First-principles data

Calculations on a Si dangling bond (backed by three Si, a centre of the Pb family) with N in place of the Si (charge 0; 1.1 Å into the Si from the interface; nearest its centre are N at 0.0 Å, Si at 1.8 Å and Si at 1.8 Å) in a stack of model 3 of the SiO<sub>2</sub>/Si(001) interface with PBEsol on HSE06 geometries (remark: atoms' shifts narrowly missed their lab check; one small model of the interface) yield an initial-state Si 2p binding-energy shift caused by the defect (one atom 3.4 Å from the defect's centre, the higher in value of 2 sorts there) of 0.03 eV, an initial-state Si 2p binding-energy shift caused by the defect (one atom 3.6 Å from the defect's centre) of 0.05 eV, an initial-state Si 2p binding-energy shift caused by the defect (one atom 3.7 Å from the defect's centre, the lower in value of 2 sorts there) of 0.09 eV, an initial-state Si 2p binding-energy shift caused by the defect (one atom 3.7 Å from the defect's centre, the higher in value of 2 sorts there) of 0.16 eV, an initial-state Si 2p binding-energy shift caused by the defect (one atom 3.8 Å from the defect's centre) of 0.18 eV and an initial-state Si 2p binding-energy shift caused by the defect (one atom 4.0 Å from the defect's centre) of -0.08 eV.
With PBEsol on HSE06 geometries, we obtain for an O vacancy (charge +2; 4.0 Å into the amorphous SiO2 from the interface; nearest its centre are Si at 2.0 Å, O at 2.2 Å and O at 2.4 Å) in a stack of SiO<sub>2</sub>/4H-SiC(11-20) stack (remark: atoms' shifts narrowly missed their lab check; one small model of the interface) an initial-state Si 2p binding-energy shift caused by the defect (one atom 2.0 Å from the defect's centre) of 2.73 eV, an initial-state O 1s binding-energy shift caused by the defect (one atom 2.2 Å from the defect's centre) of 2.47 eV, an initial-state O 1s binding-energy shift caused by the defect (one atom 2.4 Å from the defect's centre) of 1.53 eV, an initial-state O 1s binding-energy shift caused by the defect (one atom 2.6 Å from the defect's centre) of 1.03 eV, an initial-state O 1s binding-energy shift caused by the defect (mean over 2 atoms 2.7 Å from the defect's centre) of 2.51 eV and an initial-state O 1s binding-energy shift caused by the defect (one atom 2.8 Å from the defect's centre) of 0.91 eV.